Calculated properties

r²SCAN with HSE06 band edges predicts that a H interstitial defect (H<sub>i</sub>) in CdPtGeO<sub>5</sub> [C2/c] has a (+/0) level relative to the valence band maximum of 1.68 eV, a (+/0) level's depth below the conduction band minimum of 0.68 eV, a (0/-) level relative to the valence band maximum of 1.69 eV and a (0/-) level's depth below the conduction band minimum of 0.68 eV.